Simulation summary

Calculations on hexagonal Ga6Ni4Ca (space group P-6m2, No. 187) with HISS yield a calculated bandgap of 0.00 eV.

Calculations on a neutral O vacancy in cubic CrTiSr2O6 (space group Fm-3m, No. 225) (40-atom supercell, elemental reference states) with r²SCAN (remark: doubtful: it includes the strain energy of another functional's geometry) yield a defect formation enthalpy ΔHf of 2.72 eV.

With PBEsol+DMFT, we obtain for the (100) face of monoclinic Ni8Pt2Fe (space group C2/m, No. 12) (6.2 Å slab) a calculated bandgap of 0.00 eV.

Calculations on a neutral Pt vacancy (next to 4 Nb and 8 Pt) in tetragonal Pd2Pt5Nb (space group I4/mmm, No. 139) (periodic cell with 32 atoms) with r²SCAN yield a DOS within ~0.4 eV of EF of 0.724 states/eV per atom.

Calculations on the (001) surface of TaW2 (space group C2/m) (12.1 Å film) with EAM (force field) yield a surface energy of 2.67 J m-2.

Calculations on a substitutional S impurity at the Se site (site 2 of 3) in orthorhombic Cd2SeTe (space group Pmm2, No. 25) (1 out of 6) with r²SCAN yield a lattice constant a of 4.489 Å, a unit-cell parameter b of 4.488 Å, a lattice constant c of 18.82 Å, a mean dopant–neighbour distance over the 4 closest atoms of 2.585 Å and a volume change per atom of -1.028 %.

With r²SCAN, we obtain for a substitutional Al impurity at the Ga site in tetragonal GaAgAu5 (space group P4/mmm, No. 123) (1 out of 4) a DOS within ~0.4 eV of EF of 0.272 states/eV per atom.

With GGA-PBEsol, we obtain for the (110) face of tetragonal AlGaSb2 (space group I-42d, No. 122) (8.7 Å slab) a valence band maximum below the vacuum level of 4.71 eV.

With r2SCAN+rVV10+SOC, we obtain for a substitutional As impurity at the N site (next to 6 Ta) in hexagonal MoTa2N3 (space group P-6m2, No. 187) (1 out of 12) a DOS within ~0.4 eV of EF of 0.318 states/eV per atom.

Calculations on the (11-20) face of rhombohedral Bi2AlGa (space group R3m, No. 160) (9.0 Å slab) with N12 yield a calculated minimum direct band gap of 0.396 eV.

Calculations on a neutral Ru vacancy (site 1 of 4) in orthorhombic Rh2Ru4NbTa (space group Pmm2, No. 25) (periodic cell with 32 atoms) with r²SCAN yield a DOS within ~0.4 eV of EF of 0.929 states/eV per atom.

Calculations on tetragonal TaHfTe (space group P4/nmm, No. 129) with r2SCAN-L (remark: doubtful) yield a DOS within ~0.4 eV of EF of 0.607 states/eV per atom.

Calculations on a substitutional Sc impurity at the Ti site (next to 2 Co, 4 Cu and 8 Ti) in tetragonal CuCoTi2 (space group P4mm, No. 99) (1 out of 16) with GGA-PBEsol yield a DOS within ~0.4 eV of EF of 1.107 states/eV per atom, a spin polarization ratio near the Fermi energy of -14.22 %, a M_tot per cell of 5.301 μB and a maximum spin magnetic moment on a single atom of 0.699 μB.

Calculations on the (11-20) face of hexagonal Mo2CSi (space group P-6m2, No. 187) (7.4 Å slab) with r2SCAN+SOC yield a DOS within ~0.2 eV of EF of 0.536 states/eV per atom.

With GGA-PBEsol, we obtain for the (100) surface of Fe3Al2 (space group Fdd2) (4.3 Å film) (remark: doubtful: the cell's symmetry or starting geometry may have kept it from a lower structure) an electron work function of 4.59 eV.

Calculations on orthorhombic Au2AgPd5 (space group Cmmm, No. 65) with r2SCAN+rVV10 yield an average volume per atom of 15.6 Å³/atom.

With DFT-LDA, we obtain for the (100) face of tetragonal Zn3BeS4 (space group I-42m, No. 121) (7.8 Å slab) (remark: doubtful: it includes the strain energy of another functional's geometry) a surface energy of 1.73 J m-2.

With EV93, we obtain for a substitutional Sc impurity at the Fe site in alpha-iron disilicide (doped with 25% scandium) a DOS within ~0.4 eV of EF of 0.468 states/eV per atom, a spin polarization ratio near the Fermi energy of 29.30 %, a M_tot per cell of 4.408 μB and a maximum spin magnetic moment on a single atom of 1.241 μB.

Calculations on a neutral Pd vacancy (6-fold site) in hexagonal Pd4LaB (space group P6/mmm, No. 191) (periodic cell with 36 atoms) with GGA-PBEsol yield a DOS within ~0.4 eV of EF of 0.385 states/eV per atom.

With BEEF-vdW, we obtain for a neutral H interstitial defect in tetragonal Be4NaAs3 (space group P4/mmm, No. 123) (64-atom supercell, elemental reference states) (remark: doubtful: it includes the strain energy of another functional's geometry) a defect formation enthalpy ΔHf of 2.44 eV.

Calculations on a neutral Ca vacancy in rhombohedral calcium nitride hydride (space group R-3m, No. 166) (periodic cell with 28 atoms) with PBEsol+SOC yield a M_tot per cell of 2 μB, a maximum spin magnetic moment on a single atom of 0.356 μB and a maximum absolute local orbital moment of 0.001 μB.

With mBJ, we obtain for trigonal cesium nitrite (space group P3_121, No. 152) a calculated widest band gap in the vicinity of the Fermi level of 4.057 eV and a calculated energy gap between occupied and unoccupied states of 4.057 eV.

Calculations on a two-dimensional (2D) nanosheet of monoclinic Pt2SSe2Te (space group P2_1, No. 4) (layer count 3) with HSE yield a me* of 0.71 m_e.

With GGA-PBEsol, we obtain for the (11-20) face of rhombohedral SnLa2MgO6 (space group R-3, No. 148) (5.7 Å slab) a surface energy of 1.04 J m-2.